Simulation summary

CsBr2Cl (space group R3m, No. 160)
functional: r²SCAN+rVV10
volume: 34 Å³ per atom

Au2Sr3Te2 (space group R-3m, No. 166)
functional: r2SCAN
volume: 33 Å³ per atom